We ran DFT (HSE06) on ZnMnO2 (I-42d, #122) (start: HSE06) and found that its HSE06 generalized Kohn–Sham gap underlying the G₀W₀ calculation is 2.13 eV.
We ran DFT (HSE06) on NiIBr (P63mc, #186) and found that its HSE06 generalized Kohn–Sham gap underlying the G₀W₀ calculation is 2.39 eV.
We ran DFT (HSE06) on ilmenite-type manganese metastannate (R-3, #148) and found that its HSE06 generalized Kohn–Sham gap underlying the G₀W₀ calculation is 2.45 eV.
We ran DFT (HSE06) on CsCrS2 (R-3m, #166) (start: HSE06) and found that its HSE06 generalized Kohn–Sham gap underlying the G₀W₀ calculation is 2.45 eV.
We ran DFT (HSE06) on rhodochrosite (MnCO3) (R-3c) and found that its HSE06 generalized Kohn–Sham gap underlying the G₀W₀ calculation is 5.41 eV.
When NaNiF2 (P4/mmm, #123) (start: HSE06) is calculated with DFT (HSE06), the HSE06 generalized Kohn–Sham gap underlying the G₀W₀ calculation is 1.94 eV.
We ran DFT (HSE06) on Co2OCl2 (P-3m1) (start: HSE06) and found that its HSE06 generalized Kohn–Sham gap underlying the G₀W₀ calculation is 3.87 eV.
We ran DFT (HSE06) on LiAgCrF6 (C2, #5) (start: HSE06) and found that its HSE06 generalized Kohn–Sham gap underlying the G₀W₀ calculation is 1.30 eV.
We ran DFT (HSE06) on NiCrO3 (R-3) (start: HSE06) and found that its HSE06 generalized Kohn–Sham gap underlying the G₀W₀ calculation is 1.89 eV.
When Zn2FeO3 (Cmc21) (start: HSE06) is calculated with DFT (HSE06), the HSE06 generalized Kohn–Sham gap underlying the G₀W₀ calculation is 0.86 eV.
We ran DFT (HSE06) on AgCoF3 (R-3c, #167) (start: HSE06) and found that its HSE06 generalized Kohn–Sham gap underlying the G₀W₀ calculation is 3.03 eV.
When ε-FeO(OH) (Pmn21) is calculated with DFT (HSE06), the HSE06 generalized Kohn–Sham gap underlying the G₀W₀ calculation is 3.21 eV.
When CuCrF6 (R-3) (start: HSE06) is calculated with DFT (HSE06), the HSE06 generalized Kohn–Sham gap underlying the G₀W₀ calculation is 1.72 eV.
We ran DFT (HSE06) on FeO (I-4m2) (start: HSE06) and found that its HSE06 generalized Kohn–Sham gap underlying the G₀W₀ calculation is 1.43 eV.
We ran DFT (HSE06) on CdVF4 (I41md, #109) (start: HSE06) and found that its HSE06 generalized Kohn–Sham gap underlying the G₀W₀ calculation is 1.31 eV.
When CdCrF4 (I4/mcm, #140) (start: HSE06) is calculated with DFT (HSE06), the HSE06 generalized Kohn–Sham gap underlying the G₀W₀ calculation is 2.55 eV.
When MnFeO3 (P-1, #2) (start: HSE06) is calculated with DFT (HSE06), the HSE06 generalized Kohn–Sham gap underlying the G₀W₀ calculation is 2.00 eV.
We ran DFT (HSE06) on LiMn2FeF8 (P-1, #2) (start: HSE06) and found that its HSE06 generalized Kohn–Sham gap underlying the G₀W₀ calculation is 2.47 eV.
We ran DFT (HSE06) on rhombohedral ferric fluoride (start: HSE06) and found that its HSE06 generalized Kohn–Sham gap underlying the G₀W₀ calculation is 5.44 eV.
When InCrO3 (R3c, #161) (start: HSE06) is calculated with DFT (HSE06), the HSE06 generalized Kohn–Sham gap underlying the G₀W₀ calculation is 3.43 eV.
We ran DFT (HSE06) on BeFe2(SO4)F4 (Amm2, #38) (start: HSE06) and found that its HSE06 generalized Kohn–Sham gap underlying the G₀W₀ calculation is 4.15 eV.
We ran DFT (HSE06) on RuV(BO3)2 (R-3, #148) (start: HSE06) and found that its HSE06 generalized Kohn–Sham gap underlying the G₀W₀ calculation is 2.14 eV.
When Li3Fe5O8 (C2/m) (start: HSE06) is calculated with DFT (HSE06), the HSE06 generalized Kohn–Sham gap underlying the G₀W₀ calculation is 0.68 eV.
We ran DFT (HSE06) on CoCrF6 (P21/c) (start: HSE06) and found that its HSE06 generalized Kohn–Sham gap underlying the G₀W₀ calculation is 2.67 eV.
When perovskite potassium vanadium trifluoride is calculated with DFT (HSE06), the HSE06 generalized Kohn–Sham gap underlying the G₀W₀ calculation is 3.67 eV.
When cubic caesium manganese fluoride (Pm-3m, #221) is calculated with DFT (HSE06), the HSE06 generalized Kohn–Sham gap underlying the G₀W₀ calculation is 6.04 eV.
We ran DFT (HSE06) on CrSnO4 (C2/m, #12) and found that its HSE06 generalized Kohn–Sham gap underlying the G₀W₀ calculation is 1.93 eV.
We ran DFT (HSE06) on Li2CoMn3O8 (R-3m, #166) and found that its HSE06 generalized Kohn–Sham gap underlying the G₀W₀ calculation is 1.92 eV.
We ran DFT (HSE06) on NiMn(CO3)2 (R-3, #148) (start: HSE06) and found that its HSE06 generalized Kohn–Sham gap underlying the G₀W₀ calculation is 4.56 eV.
We ran DFT (HSE06) on CdNiO2 (R-3m) (start: HSE06) and found that its HSE06 generalized Kohn–Sham gap underlying the G₀W₀ calculation is 1.93 eV.
We ran DFT (HSE06) on BeMnF4 (I41/a, #88) (start: HSE06) and found that its HSE06 generalized Kohn–Sham gap underlying the G₀W₀ calculation is 6.49 eV.
We ran DFT (HSE06) on CdMnO2 (R-3m, #166) (start: HSE06) and found that its HSE06 generalized Kohn–Sham gap underlying the G₀W₀ calculation is 0.94 eV.